{"formula": "Hf2Nb2Mn6GaAl", "sg": "P3m1", "xc": "r2SCAN", "V/N [Å³ per atom]": 15.5}
{"formula": "Zn3MoO5", "sg": "Cmc21", "xc": "r2SCAN", "V/N [Å³ per atom]": 11.4}
{"formula": "Mg2Sc2Se5", "sg": "C2/m", "xc": "r²SCAN+rVV10", "V/N [Å³ per atom]": 22.5}
{"formula": "GeTaO4", "sg": "P212121", "xc": "r2SCAN", "V/N [Å³ per atom]": 15.0}
{"formula": "CsCr3H10", "sg": "C2/m", "xc": "r2SCAN", "V/N [Å³ per atom]": 13.0}
{"formula": "AlSiTe3", "sg": "P-31m", "xc": "SCAN", "V/N [Å³ per atom]": 30.1}
{"formula": "Ca3ScAlSb4", "sg": "R3c", "case": "spin-restricted", "xc": "r2SCAN", "V/N [Å³ per atom]": 29.4}
{"formula": "TiWSi", "sg": "Fddd", "xc": "r2SCAN", "V/N [Å³ per atom]": 14.7}
{"formula": "TiNiGe", "sg": "Pnma", "case": "spin-restricted", "xc": "r2SCAN", "V/N [Å³ per atom]": 13.7}
{"formula": "DyAl2PBr6", "sg": "P2/c", "xc": "r²SCAN+rVV10", "V/N [Å³ per atom]": 31.2}
{"formula": "Fe3Pd5", "sg": "Cmmm", "xc": "r2SCAN", "V/N [Å³ per atom]": 14.1}
{"formula": "Zr2WN4", "sg": "Cm", "xc": "r2SCAN", "V/N [Å³ per atom]": 12.5}
{"formula": "MgMnZr2O5N", "sg": "P31m", "xc": "r²SCAN+U", "V/N [Å³ per atom]": 11.5}
{"formula": "Gd2IrO5", "sg": "C2/m", "xc": "r2SCAN", "V/N [Å³ per atom]": 13.9}
{"formula": "Au2TiSi", "sg": "Pnma", "xc": "r2SCAN", "V/N [Å³ per atom]": 16.7}
{"formula": "VMoC", "sg": "R-3m", "xc": "r2SCAN", "V/N [Å³ per atom]": 11.7}
{"formula": "K3MnCrO8", "sg": "R3m", "xc": "r²SCAN+rVV10", "V/N [Å³ per atom]": 15.1}
{"formula": "Cu2Mn3Te4", "sg": "I-42m", "xc": "r²SCAN+rVV10", "V/N [Å³ per atom]": 25.5}
{"formula": "NbGe6", "sg": "P3", "xc": "r2SCAN", "V/N [Å³ per atom]": 21.5}
{"formula": "CuAuGeSe3", "sg": "P-4", "xc": "r²SCAN+rVV10", "V/N [Å³ per atom]": 22.5}
{"formula": "V3W5Cu2", "sg": "R-3m", "xc": "r2SCAN", "V/N [Å³ per atom]": 14.6}
{"formula": "Ti4Ru3Cu3", "sg": "Pmma", "xc": "r2SCAN", "V/N [Å³ per atom]": 13.8}
{"formula": "Y2ZnNiSe5", "sg": "Cm", "xc": "r²SCAN+rVV10", "V/N [Å³ per atom]": 25.1}
{"formula": "CoNbF6", "sg": "Cmmm", "xc": "r²SCAN+U", "V/N [Å³ per atom]": 13.4}